DFT results

| crystal | system | functional | result |
|---|---|---|---|
| Hf1 S1 Te1 | vanadium-on-hafnium substitution in a sheet, +2% in-plane biaxial strain, 14.3% V doping | PBE | thickness between the outermost atoms 3.128 angstrom; doped-site bond distance d_avg, averaged over the 3 nearest neighbours 2.533 angstrom; change in the in-plane area per atom 0.000 % |
| Mo3 S4 Se2 | Vac_Mo⁰ (next to 3 S and 3 Se) in a sheet, supercell size: 27 atoms | PBEsol | thickness between the outermost atoms 3.434 angstrom; average outward relaxation of the first-neighbor shell around the defect -0.059 angstrom; largest host-atom relaxation distance 0.369 angstrom |
| Bi2 S3 Sb2 Te3 | Vac_Te⁰ (site 1 of 3) in a sheet, supercell size: 20 atoms | PBE | thickness between the outermost atoms 7.479 angstrom; average outward relaxation of the first-neighbor shell around the defect -0.124 angstrom; largest host-atom relaxation distance 0.591 angstrom |
| Mo1 Te2 | Re_Mo in a sheet, x_Re = 25% | LDA | thickness between the outermost atoms 3.892 angstrom; doped-site bond distance d_avg, averaged over the 6 nearest neighbours 2.650 angstrom; change in the in-plane area per atom -0.989 % |
| Hf3 S2 Se2 Te2 | Vac_Hf⁰ (next to 1 S, 3 Se and 2 Te) in a sheet, supercell size: 27 atoms | PBEsol | thickness between the outermost atoms 3.855 angstrom; average outward relaxation of the first-neighbor shell around the defect -0.065 angstrom; largest host-atom relaxation distance 0.453 angstrom |
| Bi2 S3 | P_S (3-fold site) in a sheet, x_P = 16.7% | PBEsol | thickness between the outermost atoms 6.739 angstrom; doped-site bond distance d_avg, averaged over the 3 nearest neighbours 2.696 angstrom; change in the in-plane area per atom -1.460 % |
| Hf2ZrSe5Te | neutral Zr-on-Se antisite (site 4 of 5) in a sheet, 27-atom cell | PBEsol | thickness between the outermost atoms 4.194 angstrom; average outward relaxation of the first-neighbor shell around the defect 0.115 angstrom; largest host-atom relaxation distance 0.277 angstrom |
| CdInAlS4 | neutral In-on-S antisite (next to 3 Al) in a sheet, 28-atom cell | PBE | thickness between the outermost atoms 9.574 angstrom; average outward relaxation of the first-neighbor shell around the defect 0.188 angstrom; largest host-atom relaxation distance 0.209 angstrom |
| Hf1 S2 Se2 Ti1 | Br_S in a sheet, -1.6% in-plane biaxial strain, 8.33% Br doping | PBEsol | thickness between the outermost atoms 3.282 angstrom; doped-site bond distance d_avg, averaged over the 3 nearest neighbours 2.733 angstrom; change in the in-plane area per atom 0.000 % |
| Ge1 S2 Se4 Sn2 | As_Se (site 1 of 4) in a sheet, x_As = 12.5% | PBEsol | thickness between the outermost atoms 3.453 angstrom; doped-site bond distance d_avg, averaged over the 3 nearest neighbours 2.437 angstrom; change in the in-plane area per atom 1.807 % |
| BiSbTe3 | neutral Sb vacancy in a sheet, 20-atom cell | LDA | thickness between the outermost atoms 7.402 angstrom; average outward relaxation of the first-neighbor shell around the defect -0.472 angstrom; largest host-atom relaxation distance 2.444 angstrom |
| Bi2 Sb2 Se1 Te5 | Te_Sb⁰ (next to 6 Te) in a sheet, supercell size: 20 atoms | PBEsol | thickness between the outermost atoms 7.491 angstrom; average outward relaxation of the first-neighbor shell around the defect 0.079 angstrom; largest host-atom relaxation distance 0.352 angstrom |
| Hf1 S2 Ta1 Te2 | Vac_Hf⁰ in a sheet, supercell size: 36 atoms | PBEsol | thickness between the outermost atoms 3.885 angstrom; average outward relaxation of the first-neighbor shell around the defect -0.112 angstrom; largest host-atom relaxation distance 0.245 angstrom |
| Cu1 I2 O2 Sr2 | La_Sr in a sheet, x_La = 25% | PBE | thickness between the outermost atoms 6.874 angstrom; doped-site bond distance d_avg, averaged over the 4 nearest neighbours 2.442 angstrom; change in the in-plane area per atom 2.251 % |
| S2 Ta1 | Vac_Ta⁰ in a sheet, supercell size: 36 atoms | PBEsol | thickness between the outermost atoms 3.289 angstrom; average outward relaxation of the first-neighbor shell around the defect 0.138 angstrom; largest host-atom relaxation distance 0.138 angstrom |
| Ir1 Ta1 Te4 | Nb_Ta in a sheet, x_Nb = 25% | r2SCAN | thickness between the outermost atoms 4.001 angstrom; doped-site bond distance d_avg, averaged over the 8 nearest neighbours 2.892 angstrom; change in the in-plane area per atom -0.047 % |
| La1 Te3 | Vac_La⁰ in a sheet, supercell size: 32 atoms | PBE | thickness between the outermost atoms 9.589 angstrom; average outward relaxation of the first-neighbor shell around the defect -0.025 angstrom; largest host-atom relaxation distance 0.101 angstrom |
| Mn2PAsS6 | neutral Mn vacancy in a sheet, 30-atom cell | PBE | thickness between the outermost atoms 3.140 angstrom; average outward relaxation of the first-neighbor shell around the defect 0.247 angstrom; largest host-atom relaxation distance 0.345 angstrom |
| W2Mo2S5Se3 | I substituting for Se (site 2 of 3) in a sheet, 16.7% I | r2SCAN | thickness between the outermost atoms 3.807 angstrom; doped-site bond distance d_avg, averaged over the 3 nearest neighbours 2.901 angstrom; change in the in-plane area per atom 0.940 % |
| Hf2 S3 Te3 | Zr_Hf (10-fold site) in a sheet, +1% in-plane biaxial strain, 12.5% Zr doping | PBEsol | thickness between the outermost atoms 6.416 angstrom; doped-site bond distance d_avg, averaged over the 2 nearest neighbours 2.599 angstrom; change in the in-plane area per atom 0.000 % |
| Hf1 Se2 | Br_Se in a sheet, x_Br = 7.14% | PBEsol | thickness between the outermost atoms 3.209 angstrom; doped-site bond distance d_avg, averaged over the 3 nearest neighbours 2.804 angstrom; change in the in-plane area per atom -0.935 % |
| Ga1 In1 S1 Se1 | Vac_S⁰ in a sheet, supercell size: 36 atoms | r2SCAN | thickness between the outermost atoms 5.135 angstrom; average outward relaxation of the first-neighbor shell around the defect -0.243 angstrom; largest host-atom relaxation distance 0.283 angstrom |
| Cl2 Co1 | Li_Co in a sheet, x_Li = 8.33% | PBEsol | thickness between the outermost atoms 2.750 angstrom; doped-site bond distance d_avg, averaged over the 6 nearest neighbours 2.468 angstrom; change in the in-plane area per atom -0.238 % |
| Mo1 Se2 | Vac_Se⁰ in a sheet, supercell size: 36 atoms | PBEsol | thickness between the outermost atoms 3.459 angstrom; average outward relaxation of the first-neighbor shell around the defect -0.026 angstrom; largest host-atom relaxation distance 0.103 angstrom |